First-principles data

According to G0W0 from r²SCAN (with r²SCAN's spin-orbit coupling added), Bi2ZnTiO6 in Cm has a theoretical least direct gap by G0W0 with spin-orbit coupling of 3.92 eV and a theoretical excess of the least direct gap over the band gap by G0W0 with spin-orbit coupling of 1.12 eV.
According to DFT-PBEsol, HfN (01$\bar{1}$8) in R$\bar{3}$m has a work function of 2.93 eV. Measurements on HfN (Fm-3m) find a work function of 3.7 eV.
According to r²SCAN+rVV10, La$_2$CoSb$_3$ in P$\bar{1}$ has a density of 6.79 g/cm³, an energy above competing phases of 245 meV/atom, a cohesive energy of 4.44 eV/atom and a states at Fermi level of 0.16 per eV per atom.
According to r²SCAN+U, Li$_2$Mn(O$_2$)$_3$ in R$\bar{3}$ has a formation energy of -1.19 eV per atom.
According to r²SCAN+rVV10, Mn$_2$InTiTe$_5$ in P3m1 has a largest atomic moment of 4.33 μB, a magnetisation of 0.00 T, a size of the spin polarisation at Fermi level of 0.00 % and a lead of parallel spins over the best other order of -12 meV per magnetic atom.
According to DFT-r2SCAN, Mn$_6$GaGe in P$\bar{6}$m2 has a formation energy of -0.13 eV per atom.
At the DFT-r2SCAN level, CaLa$_2$IrO$_6$ in Pc (remark: the magnetic order is undecided) shows a magnetic moment of 0.10 μB per atom.
At the r²SCAN+rVV10 level, GeTeSe in Pmmn shows a density of 5.35 g/cm³, an energy above competing phases of 74 meV/atom, a cohesive energy of 3.19 eV/atom and a states at Fermi level of 0.24 per eV per atom. In the lab, GeTeSe (β) shows a density of 5.2 g/cm³ (phase obtained by shock compression).